Calculated properties

| crystal | symmetry | system | method | theoretical minimum direct band gap [eV] |
|---|---|---|---|---|
| Mg2CdZnS4 | Cm | (010) surface, 9.9 Å film | hybrid DFT (HSE06) | 3.703 |
| ordered MoS1.2Se0.8 | Cm | 2D form, layer count 2 | optB88-vdW | 1.531 |